Calculated properties

- TlYSeTe (11-20) in P-6m2, hexagonal, 4.2 Å film: DFT-PBEsol surface formation energy 0.44 J/m^2
- Cu2P in Fm-3m, (111) surface, 12.5 Å film: DFT-HSE06 (remark: doubtful: it includes the strain energy of another functional's geometry) surface formation energy 0.68 J/m^2